compound, space group, method, result
orthorhombic SnSi23O48, "Cmmm, #65", r2SCAN0, calculated band gap 8.88 eV
SiSe, P21/c, DFT-HSE06, calculated least direct gap 1.03 eV
orthorhombic Ta3CuS6, "Cmc2_1, #36", DFT-r2SCAN, shear modulus 35 GPa; Young's modulus 90 GPa
tetragonal Zn2Ir2La, "P4/mmm, #123", DFT-r2SCAN, density 11.49 g/cm³; energy above competing phases 40 meV/atom; cohesive energy 4.78 eV/atom; states at Fermi level 0.46 per eV per atom
orthorhombic ZnCdTe2, "Pna2_1, #33", r2SCAN+rVV10, bulk modulus 47 GPa
hexagonal BaTe, "P6_3/mmc, #194", DFT-HSE06, calculated least direct gap 2.78 eV; calculated band gap with spin-orbit coupling 2.09 eV
HgBe3Te4, I-42m, DFT-HSE06, calculated least direct gap 2.33 eV
cubic Mg3Ca3Te2O12, "Ia-3d, #230", r2SCAN+rVV10, shear modulus 65 GPa; Young's modulus 164 GPa